Computed values

crystal, case, method, remark, energy relative to the polar orthorhombic Pca2_1 film [meV per formula unit]
nonpolar orthorhombic Pbcn polymorph of HfO2 at an In cation fraction of 6.25% and a compensating O-vacancy site fraction of 1.56%, "clamped to the polar phase's (001) plane at -2% biaxial strain, in its own lowest orientation, one quasi-random Hf30In2O63 cell", GGA-PBEsol, not checked against measurements, 38.7
"lanthanum-doped HfO2, antipolar orthorhombic phase (Pbca), 6.25% of cation sites doped, 1.56% of oxygen sites vacant as compensation", "clamped to the polar phase's (111) plane at +2% biaxial strain, in its own lowest orientation, one quasi-random Hf30La2O63 cell", r²SCAN, not checked against measurements, -11.5
"yttrium-doped HfO2, antipolar orthorhombic phase (Pbca), 12.5% of cation sites doped, 3.12% of oxygen sites vacant as compensation", "clamped to the polar phase's (111) plane at 0% biaxial strain, in its own lowest orientation, one quasi-random Hf28Y4O62 cell", r2SCAN+rVV10, not checked against measurements, -6.1
Be-doped polar orthorhombic ZrO2 (Pca2₁) with Be on 3.12% of cation sites and charge-compensating vacancies on 1.56% of O sites, "clamped to the polar phase's (001) plane at -2% biaxial strain, in its own lowest orientation, one quasi-random Zr31BeO63 cell", r²SCAN, not checked against measurements, -17.7